Computed values

monoclinic ordered Mg0.5Hg0.5S in No. 8, holes in the valence band by HSE06+SOC → 300 K Seebeck coefficient when doped to 1e+18 carriers per cubic centimeter 536 μV/K, 300 K Seebeck coefficient when doped to 1e+19 carriers per cubic centimeter 340 μV/K, 300 K Seebeck coefficient when doped to 1e+20 carriers per cubic centimeter 160 μV/K, 300 K Seebeck coefficient when doped to 1e+21 carriers per cubic centimeter 66 μV/K
monoclinic Mo2Ho2C3 in No. 12, holes in the valence band by r2SCAN+SOC (remark: The undoped crystal's own electrons and holes change the coefficient by 10 μV/K or more up to 10²¹ per cm³ at 300 K, up to 10²¹ at 600 K and up to 10²¹ at 900 K, and the second set's often at heavier doping and lower temperature too. Those values, of which some even have their sign reversed, hang on the overlap, and on giving electrons and holes the same relaxation time. r2SCAN can close a real gap) → 300 K Seebeck coefficient when doped to 1e+18 carriers per cubic centimeter -10 μV/K, 300 K Seebeck coefficient when doped to 1e+19 carriers per cubic centimeter -10 μV/K, 300 K Seebeck coefficient when doped to 1e+20 carriers per cubic centimeter -10 μV/K, 300 K Seebeck coefficient when doped to 1e+21 carriers per cubic centimeter -2 μV/K